First-principles data

Formula; Space group; System; Functional; Volume [Å³/atom]
H2Cd2O3; P-3m1, trigonal; -; r2SCAN+D3(BJ); 11
Zr3TaC2N2; R-3m; -; PET-OMat-S (machine-learned potential); 12
ordered InP0.75As0.25; R3m, rhombohedral; -; r²SCAN; 26
orthorhombic MgSiN2; Pna21, orthorhombic; uniaxial strain ε = -0.8% along [001]; r²SCAN; 11